a-InGaZnO (In:Ga:Zn = 1:4:1), Ga atom (neighbours O at 1.87, 1.88 and 1.90 Å; H at 1.59 Å; nearest metal In at 2.97 Å; 1.54 Å from the defect) at an O vacancy holding one H (charge -1; as H on metal; the missing O was bonded to 3 Ga; nearest metals Ga at 1.5 Å, Ga at 2.1 Å, Ga at 2.4 Å, Ga at 3.7 Å and Ga at 3.8 Å) | r2SCAN meta-GGA (remark: not checked against measurements; a learned potential made the glass; metals trap two of the electrons, and in HSE06 such forms are almost never as stable as charge +1; without the cell's charged background, about 0.2 eV higher per unit of positive charge; with the core hole its sign may differ) | initial-state contribution to the Ga 1s binding energy shift from the average over Ga atoms in the defect-free film: 0.07 eV | initial-state gallium 1s core-electron binding energy minus that of the same atom without the defect: 0.19 eV
amorphous ternary oxide containing gallium and zinc in a mole ratio of 2 to 1, Ga atom (bonded to 4 O; 2.50 Å from the defect) at an O vacancy holding one H (charge -1; as H on metal; the missing O was bonded to 2 Ga and 1 Zn; nearest metals Ga at 1.7 Å, Zn at 2.0 Å, Ga at 2.5 Å, Zn at 3.0 Å and Ga at 3.1 Å) | r2SCAN meta-GGA (remark: not checked against measurements; a learned potential made the glass; metals trap two of the electrons; without the cell's charged background, about 0.2 eV higher per unit of positive charge; with the core hole its sign may differ) | initial-state contribution to the Ga 1s binding energy shift from the average over Ga atoms in the defect-free film: -0.18 eV | initial-state gallium 1s core-electron binding energy minus that of the same atom without the defect: -0.52 eV
amorphous ternary oxide containing indium and gallium in a mole ratio of 1 to 1, Ga atom (bonded to 4 O; 3.05 Å from the defect) at interstitial H (charge -1; as a hydroxyl; nearest metals Ga at 2.4 Å, In at 2.5 Å, In at 2.6 Å, Ga at 3.1 Å and In at 3.2 Å) | r2SCAN meta-GGA (remark: not checked against measurements; a learned potential made the glass; metals trap two of the electrons, and in HSE06 such forms are almost never as stable as charge +1; includes a lasting rearrangement of the glass; without the cell's charged background, about 0.2 eV higher per unit of positive charge; with the core hole its sign may differ) | initial-state contribution to the Ga 1s binding energy shift from the average over Ga atoms in the defect-free film: 0.06 eV | initial-state gallium 1s core-electron binding energy minus that of the same atom without the defect: -0.15 eV
a-InGaZnO (In:Ga:Zn = 1:2:1), Ga atom (bonded to 4 O; 3.68 Å from the defect) at an O vacancy (charge +2; the missing O was bonded to 1 In, 1 Ga and 1 Zn; nearest metals In at 2.1 Å, Zn at 2.3 Å, Ga at 2.6 Å, Ga at 3.7 Å and Ga at 3.9 Å) | r2SCAN meta-GGA (remark: not checked against measurements; a learned potential made the glass; without the cell's charged background, about 0.2 eV higher per unit of positive charge; with the core hole its sign may differ) | initial-state contribution to the Ga 1s binding energy shift from the average over Ga atoms in the defect-free film: -0.20 eV | initial-state gallium 1s core-electron binding energy minus that of the same atom without the defect: 0.14 eV
amorphous ternary oxide containing indium and gallium in a mole ratio of 1 to 2, Ga atom (bonded to 5 O; to 4 O without the defect; 3.85 Å from the defect) at an O vacancy holding one H (charge +1; as H on metal; the missing O was bonded to 3 Ga; nearest metals Ga at 1.7 Å, Ga at 1.9 Å, Ga at 2.2 Å, In at 3.2 Å and Ga at 3.7 Å) | r2SCAN meta-GGA (remark: not checked against measurements; a learned potential made the glass; includes a lasting rearrangement of the glass; without the cell's charged background, about 0.2 eV higher per unit of positive charge; with the core hole its sign may differ) | initial-state contribution to the Ga 1s binding energy shift from the average over Ga atoms in the defect-free film: -0.10 eV | initial-state gallium 1s core-electron binding energy minus that of the same atom without the defect: -0.26 eV
a-InGaZnO (In:Ga:Zn = 2:1:2), Ga atom (bonded to 4 O; 1.58 Å from the defect) at an O vacancy (charge +2; the missing O was bonded to 2 In, 1 Ga and 1 Zn; nearest metals Ga at 1.6 Å, Zn at 2.1 Å, In at 2.6 Å, In at 2.8 Å and Zn at 3.4 Å) | r2SCAN meta-GGA (remark: not checked against measurements; a learned potential made the glass; without the cell's charged background, about 0.2 eV higher per unit of positive charge; with the core hole its sign may differ) | initial-state contribution to the Ga 1s binding energy shift from the average over Ga atoms in the defect-free film: 0.38 eV | initial-state gallium 1s core-electron binding energy minus that of the same atom without the defect: 0.40 eV
amorphous ternary oxide containing gallium and zinc in a mole ratio of 5 to 1, Ga atom (bonded to 4 O; 3.11 Å from the defect) at interstitial H (charge -1; as a hydroxyl; nearest metals Ga at 2.3 Å, Zn at 2.4 Å, Ga at 2.6 Å, Ga at 3.1 Å and Zn at 3.2 Å) | r2SCAN meta-GGA (remark: not checked against measurements; a learned potential made the glass; metals trap two of the electrons; without the cell's charged background, about 0.2 eV higher per unit of positive charge; with the core hole its sign may differ) | initial-state contribution to the Ga 1s binding energy shift from the average over Ga atoms in the defect-free film: 0.07 eV | initial-state gallium 1s core-electron binding energy minus that of the same atom without the defect: 0.07 eV
a-InGaZnO (In:Ga:Zn = 5:1:3), Ga atom (neighbours O at 1.81, 1.87, 1.87, 2.01 and 2.20 Å; nearest metal Zn at 2.82 Å), undefected host, quenched structure no. 6 | r2SCAN meta-GGA (remark: not checked against measurements; a learned potential made the glass) | initial-state contribution to the Ga 1s binding energy shift from the average over Ga atoms in the defect-free film: -0.09 eV
amorphous In-Ga oxide (In:Ga = 1:5), Ga atom (neighbours O at 1.80, 1.81, 2.03 and 2.03 Å; nearest metal Ga at 2.76 Å; 2.16 Å from the defect) at an O vacancy (charge +2; the missing O was bonded to 3 Ga; nearest metals Ga at 2.2 Å, Ga at 2.3 Å, Ga at 2.3 Å, Ga at 3.4 Å and In at 3.4 Å) | r2SCAN meta-GGA (remark: not checked against measurements; a learned potential made the glass; without the cell's charged background, about 0.2 eV higher per unit of positive charge; with the core hole its sign may differ) | initial-state contribution to the Ga 1s binding energy shift from the average over Ga atoms in the defect-free film: 0.66 eV | initial-state gallium 1s core-electron binding energy minus that of the same atom without the defect: 0.91 eV
low-density a-InGaZnO4 model with ρ = 5.53 g·cm⁻³, Ga atom (bonded to 4 O; 3.26 Å from the defect) at interstitial H (charge +1; as a hydroxyl; nearest metals In at 2.7 Å, In at 2.8 Å, In at 3.0 Å, Ga at 3.2 Å and Ga at 3.3 Å) | r2SCAN meta-GGA (remark: not checked against measurements; a learned potential made the glass; includes a lasting rearrangement of the glass; without the cell's charged background, about 0.2 eV higher per unit of positive charge; with the core hole its sign may differ) | initial-state contribution to the Ga 1s binding energy shift from the average over Ga atoms in the defect-free film: 0.20 eV | initial-state gallium 1s core-electron binding energy minus that of the same atom without the defect: -0.11 eV
amorphous ternary oxide containing gallium and zinc in a mole ratio of 1 to 1, Ga atom (bonded to 5 O; 3.73 Å from the defect) at an O vacancy (charge 0; the missing O was bonded to 1 Ga and 2 Zn; nearest metals Ga at 1.5 Å, Zn at 1.6 Å, Zn at 1.7 Å, Zn at 3.5 Å and Zn at 3.6 Å) | r2SCAN meta-GGA (remark: not checked against measurements; a learned potential made the glass; with the core hole its sign may differ) | initial-state contribution to the Ga 1s binding energy shift from the average over Ga atoms in the defect-free film: -0.31 eV | initial-state gallium 1s core-electron binding energy minus that of the same atom without the defect: 0.03 eV
a-InGaZnO (In:Ga:Zn = 3:2:1), Ga atom (bonded to 5 O; 3.53 Å from the defect) at an O vacancy holding two H (charge 0; as two H on metals; the missing O was bonded to 2 In and 2 Ga; nearest metals Ga at 1.6 Å, Ga at 1.9 Å, In at 2.9 Å, In at 3.4 Å and In at 3.5 Å) | r2SCAN meta-GGA (remark: not checked against measurements; a learned potential made the glass; includes a lasting rearrangement of the glass; with the core hole its sign may differ) | initial-state contribution to the Ga 1s binding energy shift from the average over Ga atoms in the defect-free film: 0.48 eV | initial-state gallium 1s core-electron binding energy minus that of the same atom without the defect: 0.38 eV